crystal  symmetry  functional  remark  result
Ti2TaSn  Cmcm  PET-OMat-S (machine-learned potential)  without LO-TO splitting  highest zone-center phonon frequency 281 cm-1
La5YAu4Ag2  I4mm  DFT-LDA  -  density of states within about 0.4 eV of the Fermi level 0.971 states/eV per atom